Calculated properties

α-cristobalite SiO2(101) with 4.9 single silanols per nm², band of the rock of CH3 bonded to N (the 2nd highest in wavenumber of 3 such; one mode per cell) at the reacting site after the step O-H* + Mo(NtBu)2(NMe2)2 → O-Mo(NtBu)2(NMe2)* + HNMe2, 1.6 nm² cell by PBEsol (remark: not checked against measurements; the product may have lower forms; rough, from few k-points) => infrared intensity (per cell, summed over both in-plane directions) 2.5 km/mol
diamond cubic Si (Fd-3m), interstitial Ti, net spin 2 μB at charge +2 and 3 μB at charge +1 by HISS (remark: this level is far from its measurements) => mass-weighted displacement ΔQ between the charge states (+2/+1) 0.81 amu^½ Å, largest displacement of an atom between the charge states (+2/+1) 0.07 Å
a-HfO$_2$ (6.7 OH/nm²), reaction C5H9O2* + H* → tBuCOOH at a full inhibitor layer of pivalic acid (bound by tBuCOOH + OH* → C5H9O2* + H2O; 3.3 per nm²), in-plane cell area 1.19 nm² by rev-vdW-DF2//r2SCAN+rVV10 (remark: r2SCAN+rVV10 missed its lab check on layers' densities and losses; one patch of a glass that a learned potential made) => reaction energy (to the separated products) 2.09 eV
F_Co in CoAl(110) (Al/Co-terminated, site depth 2.1 Å), relaxed F position: off-site by BEEF-vdW on rescaled rev-vdW-DF2 geometries (remark: the same calculation in rev-vdW-DF2 missed its lab check on pure metals; metastable, as the impurity lies over 1 eV lower away from the site) => substitution energy (F taken from gaseous HF minus ½ H2, Co returned to ferromagnetic solid Co) 2.07 eV, segregation energy (from the like site 4.1 Å deep, negative if this site is favored) -0.54 eV
gas-phase CO⁺ formation via e⁻ + SnH$_2$(CO) → SnH$_2$ + CO⁺ + 2e⁻ by ωB97M-V//ωB97X-D3(BJ) (remark: not checked against measurements) => thermochemical threshold energy at 0 K 14.60 eV
amorphous Al2O3 with 7.2 OH per nm², MoO2Cl2 adsorbed on a full inhibitor layer of chlorotrimethylsilane (bound by SiMe3Cl + H* → SiC3H9* + HCl; 2.7 per nm²), less one molecule per cell,, 1.11 nm² cell by ωB97M-V//r2SCAN+rVV10 (remark: not checked against measurements; one patch of a glass that a learned potential made; the slab has a lower form) => molecular adsorption energy (negative if bound) -1.18 eV
reaction Ru(PhEt)(chd)* + O* → Ru(PhEt)* + cyclo[CH(O)CH2CH2CHCHCH]* on Ru(0001) precovered with 7.5 O per nm², 1.59 nm² cell, PhEt: ethylbenzene, chd: 1,3-cyclohexadiene by RPBE//rev-vdW-DF2 (remark: the clean surface's value is doubtful; only an estimate, as no saddle converged; the clean surface's cell may differ in width; it binds differently on the clean surface) => energy of the transition state less that on the clean surface, both relative to the gas 1.47 eV
bare Cu(111) slab, reaction RuO4 → RuO3* + O* at a full inhibitor layer of pyridine (bound by pyridine → C5H4N* + ½ H2; 4.7 per nm²), less one molecule per cell,, in-plane cell area 1.48 nm² by optB88-vdW//r2SCAN+rVV10 (remark: not checked against measurements) => transition-state energy (relative to the separated reactants) -2.39 eV, activation barrier (from the adsorbed state) 0.52 eV, shift of the transition-state energy by the inhibitor (inhibited less uninhibited surface, each at its best site) -0.49 eV, reaction energy (from the separated reactants to the adsorbed products) -2.55 eV
amorphous InGaZnO4 (cooled at 270 K/ps), In atom (neighbours O at 2.10, 2.11, 2.12 and 2.27 Å; nearest metal In at 2.92 Å; 1.49 Å from the defect) at an O vacancy (charge +1; the missing O was bonded to 3 In and 1 Ga; nearest metals In at 1.5 Å, In at 2.1 Å, In at 2.4 Å, Ga at 2.8 Å and In at 3.6 Å) by LAK on r2SCAN geometries (remark: a learned potential made the glass; this form is never the stable one in HSE06) => net s spin on the atom (in its PAW sphere) 0.035 electrons, net p spin on the atom (in its PAW sphere) 0.018 electrons, net d spin on the atom (in its PAW sphere) 0.006 electrons
thermal ALD cycle MoOF$_4$ / purge / CH$_3$CH(CH$_3$)OH / purge for Mo on Mo(110), doses: 10 Pa for 2 s then 100 Pa for 10 s, with 5 s purges by a mean-field microkinetic model on RPBE//rev-vdW-DF2 (worse than guessing on published processes) (remark: this model missed its lab check; saturation is unsure, as dense layers rebuild the surface; etching; that may be false, as this functional puts deposition too far uphill; etching may be this functional's error) => net Mo growth per cycle (400 °C) -0.82 atoms/nm²
HBr adsorbed on bare In0.5Ga0.5As(110), coverage 0.69 per nm², intact by ωB97M-V//r2SCAN+rVV10 (remark: the same calculation in r2SCAN+rVV10 missed its lab check; the alloy is an ordered stand-in; at best metastable, as a reacted form is lower in r2SCAN+rVV10) => adsorption energy (negative if bound) -0.45 eV
LaCl$_3$(10$\bar{1}$0), reaction La(PMe3)* + PMe3(g) → La(PMe3)2* at a top La atom (originally bonded to 8 Cl), 1.96 nm² slab cell by r2SCAN+rVV10 (remark: not checked against measurements; a state may be metastable) => reaction energy of the ligand's uptake 0.16 eV
In-Ga-O in the amorphous phase (In:Ga at. ratio 3:1), O atom (bonded to 2 In and 2 Ga; 3.65 Å from the defect) at an O vacancy (charge 0; the missing O was bonded to 2 In and 1 Ga; nearest metals Ga at 1.6 Å, In at 2.0 Å, In at 2.2 Å, Ga at 3.0 Å and In at 3.5 Å) by r²SCAN (remark: not checked against measurements; a learned potential made the glass; with the core hole its sign may differ) => initial-state O 1s binding-energy shift (relative to its element's mean in the defect-free film) 0.20 eV, initial-state O 1s binding-energy shift (relative to the same atom without the defect) -0.09 eV
m-zirconium oxide, ruthenium replacing zirconium, total magnetization (μB): 1 for q = -1, 0 for q = -2 by HISS + one-dimensional multiphonon theory with HSE06 coupling (remark: depends on where the coupling is taken; such values missed their lab check badly, and real capture can be far faster) => direct multiphonon capture cross-section at 300 K (electron capture at charge -1) 4.1e-21 cm²
fcc metallic rhodium, r2SCAN-relaxed structure by PBEsol + Boltzmann transport with a constant mean free path (remark: not checked against measurements) => transverse orbital magnetoresistance Δρ/ρ (averaged over three axes, with field times mean free path at 100 T nm) 0.61 %, transverse orbital magnetoresistance Δρ/ρ (averaged over three axes, with field times mean free path at 1000 T nm) 19 %, longitudinal orbital magnetoresistance Δρ/ρ (averaged over three axes, with field times mean free path at 100 T nm) 0.32 %, longitudinal orbital magnetoresistance Δρ/ρ (averaged over three axes, with field times mean free path at 1000 T nm) 8.7 %
gas-phase reaction SiMe(NMe2)3 + NH3 → SiMe(NH2)(NMe2)2 + HNMe2 by CCSD(T)//PBE0-D3(BJ) (remark: not checked against measurements; the barrier from the reactants' complex may be much higher) => activation enthalpy at 298 K (one step, from separated reactants) 150.3 kJ/mol
Mg and Zr co-doped wurtzite AlN (16.7% and 16.7% of cation sites, respectively), (0001) film, ε$_{xx}$ = ε$_{yy}$ = -3%, single SQS cell (Al$_{32}$Mg$_8$Zr$_8$N$_{48}$) by LDA (remark: the same calculation in HSE06 missed its lab check) => calculated band gap (counting any defect levels) 2.0 eV
gas-phase dissociation AlEtCl → AlEt + Cl by CCSD(T)//ωB97X-D3(BJ) (remark: not checked against measurements) => bond dissociation energy at 0 K 3.61 eV
perovskite-type BaTiO$_3$ in which silicon replaces 1 of the titanium atoms in 8 formula units, stress-free, space group Cm by DD-PBE0 on r2SCAN+rVV10 geometries (remark: not checked against measurements; functionals give different space groups) => calculated band gap 3.4 eV
one adsorbed Ir atom at an A-type step (square microfacet) of Ir(111) with an alternating Ir–Cu step edge by RPBE (remark: the same calculation in r2SCAN+rVV10 missed its lab check on barriers; the added element's arrangement is assumed) => hopping barrier on the upper terrace 0.555 eV, hopping barrier along the step's foot 1.289 eV, barrier for descending the step by a hop, from its upper edge 1.092 eV, Ehrlich-Schwoebel barrier by a hop (descent saddle less terrace saddle) 0.414 eV, barrier for descending the step by exchange, from its upper edge 0.395 eV, Ehrlich-Schwoebel barrier by exchange (descent saddle less terrace saddle) -0.283 eV
AbA-BcB-AbA-stacked 3-layer WSe$_2$, stacking notation starts at the bottom, capitals mark anions by HSE06 on r2SCAN+rVV10 geometries (remark: not checked against measurements) => valence band maximum relative to the vacuum above (at Γ) -5.278 eV, share of the valence band maximum on layer 1 from the bottom 20 %, share of the valence band maximum on layer 2 from the bottom 60 %, share of the valence band maximum on layer 3 from the bottom 20 %, conduction band minimum relative to the vacuum above (at 0.53 of the way from Γ to K) -3.504 eV, share of the conduction band minimum on layer 1 from the bottom 29 %
zinc-blende gallium(III) arsenide, interstitial titanium by HSE06 (remark: a lower state may be missing; this method missed its lab check on levels) => emission width at 300 K (electron capture at charge +2) 0.20 eV
hexagonal lanthanum(III) oxide, silver replacing lanthanum by DD-RSH-CAM => distance from the Ag atom to its nearest neighbour, O (charge -4) 2.87 Å, displacement of the Ag atom from the lattice site (charge -4) 0.53 Å
Ca-substituted wurtzite Zn$_{0.67}$Mg$_{0.33}$O (4.17% cation-site substitution), fully relaxed, single Zn$_{30}$Mg$_{16}$Ca$_2$O$_{48}$ SQS by HSE06 (remark: not checked against measurements) => lattice constant a 3.278 Å, lattice constant c 5.190 Å